Calculated properties

| formula | space group | method | remark | result |
|---|---|---|---|---|
| C₁₆H₁₂Br₂N₄Zn | No. 2 | r²SCAN+rVV10 | - | electrons per atom (filled shells, Zn 3d) 10; band centre from the valence band top (filled shells, Zn 3d) -5.25 eV; electrons per atom (filled shells, C 2p) 2.8; band centre from the valence band top (filled shells, C 2p) -4.90 eV; electrons per atom (filled shells, N 2p) 3.6; band centre from the valence band top (filled shells, N 2p) -4.37 eV |
| NaBa3NpO6 | R-3c | r²SCAN+U | - | electrons per atom (filled shells, O 2p) 5.0; band centre from the valence band top (filled shells, O 2p) -2.91 eV |
| PtRh₂Sc₄ | No. 166 | r2SCAN | - | states at the Fermi level 0.51 per eV per atom |
| La2MoN3 | Immm | r2SCAN | - | elastic constant (C44) 92.0 GPa; elastic constant (C55) 60.7 GPa; elastic constant (C66) 73.1 GPa |
| antifluorite SiSr₂ | - | r2SCAN | - | mean electron effective mass 0.68 m_e |
| C₇H₉BrCuN | No. 15 | r²SCAN+rVV10 | - | density 2.18 g/cm³ |
| BaSb2 | P21/m | r²SCAN+rVV10 | - | reflectance (450 nm) 44 %; reflectance (550 nm) 41 %; reflectance (633 nm) 40 %; reflectance (650 nm) 40 % |
| Al₂CuNi₉ | No. 123 | r2SCAN | - | field gradient Vzz (Cu) -0.29 ×10²¹ V/m²; field gradient's asymmetry (Cu) 0.00; quadrupole coupling size (Cu) 1.54 MHz; highest NQR line (Cu) 0.771 MHz; field gradient Vzz (Al) -0.14 ×10²¹ V/m²; field gradient's asymmetry (Al) 0.00 |
| F₆MoTi | No. 12 | r²SCAN+U | - | electron density of states mass 9.0 m_e; effective density of conduction states at 300 K 6.7e+20 per cm³; distance to the next conduction band of its spin 0.00 eV; hole mass 14 m_e; hole density of states mass 14 m_e; effective density of valence states at 300 K 1.3e+21 per cm³ |
| Lu₂NiO₆Ti | No. 148 | HSE06 | - | theoretical least direct gap 4.49 eV |
| Ag₂Ba₂NiO₂Se₂ | No. 139 | r2SCAN | - | distance to the next valence band of its spin 0.00 eV |
| ErSe₆Sm₂Tl₃ | No. 12 | r²SCAN+rVV10 | - | mean electron effective mass 0.78 m_e |
| As₄Ba₅ | No. 64 | r²SCAN+rVV10 | - | hole mass (along c) 0.42 m_e; hole mass (along b) 0.77 m_e; hole mass (along a) 4.0 m_e |
| SrPt3Cu2 | P6/mmm | r2SCAN | - | nearest neighbours (Pt–Cu) 2.58 Å; nearest neighbours (Sr–Cu) 3.13 Å |
| LaYNi2P2 | P-3m1 | r2SCAN | metallic, and in good metals electrons carry most of the heat | bulk over shear modulus 2.09; longitudinal sound speed 5.66 km/s; transverse sound speed 3.06 km/s; mean sound speed 3.41 km/s; Debye temperature 388 K; minimum lattice thermal conductivity 0.96 W/(m K) |
| Fe2NiPd | I4/mmm | r2SCAN | - | permittivity at 633 nm (ε1) -7.6; permittivity at 633 nm (ε2) 25 |